First-principles data

[r2SCAN+rVV10] free-standing (001) slab of monoclinic (P21/c) Hf₀.₅Zr₀.₅O₂ with 6 cation layers, Hf/Zr alternating planes, 2×1 cell, bare surfaces, 1 Ba_Hf and 1 V_O per 53 Å² cell, dopants in the central layers (remark: not checked against measurements): solution energy per Ba, taking up rock-salt BaO and giving off monoclinic HfO₂ = 1.503 eV per Ba